First-principles data

W2PtAl3 (R-3m)
functional: r2SCAN
elastic constant C33: 486.6 GPa
elastic constant C44: 125.2 GPa
ν_VRH: 0.242
longitudinal wave velocity of the polycrystalline aggregate: 5.624 km s⁻¹
speed of sound (shear waves, polycrystal): 3.281 km s⁻¹
θD from the mean sound velocity: 443.0 K

Ta2NbP3 (R32)
functional: PBEsol
elastic constant C33: 436.1 GPa
elastic constant C44: 209.8 GPa
ν_VRH: 0.244
longitudinal wave velocity of the polycrystalline aggregate: 6.266 km s⁻¹
speed of sound (shear waves, polycrystal): 3.648 km s⁻¹
θD from the mean sound velocity: 483.1 K

Hf2PdNiSi2 (R3m)
functional: HSE06
elastic constant C33: 286.1 GPa
elastic constant C44: 76.67 GPa
ν_VRH: 0.287
longitudinal wave velocity of the polycrystalline aggregate: 5.335 km s⁻¹
speed of sound (shear waves, polycrystal): 2.917 km s⁻¹
θD from the mean sound velocity: 375.7 K

Nb2CrCo (P4/mmm)
functional: PBEsol
elastic constant C33: 356.4 GPa
elastic constant C44: 44.53 GPa
ν_VRH: 0.381
longitudinal wave velocity of the polycrystalline aggregate: 5.870 km s⁻¹
speed of sound (shear waves, polycrystal): 2.573 km s⁻¹
θD from the mean sound velocity: 358.4 K

Pd7GaAs2 (I4/mmm)
functional: PBEsol
elastic constant C33: 213.6 GPa
elastic constant C44: 67.29 GPa
ν_VRH: 0.355
longitudinal wave velocity of the polycrystalline aggregate: 4.872 km s⁻¹
speed of sound (shear waves, polycrystal): 2.311 km s⁻¹
θD from the mean sound velocity: 310.2 K

Sn4S5 (I4/m)
functional: r2SCAN
elastic constant C33: 107.0 GPa
elastic constant C44: 15.56 GPa
ν_VRH: 0.311
longitudinal wave velocity of the polycrystalline aggregate: 4.098 km s⁻¹
speed of sound (shear waves, polycrystal): 2.145 km s⁻¹
θD from the mean sound velocity: 246.0 K

HfZn8 (I4/mmm)
functional: PBEsol
elastic constant C33: 159.3 GPa
elastic constant C44: 60.61 GPa
ν_VRH: 0.359

HfTi4S4Se6 (P3m1)
functional: rVV10
elastic constant C33: 40.91 GPa
elastic constant C44: 12.27 GPa
ν_VRH: 0.245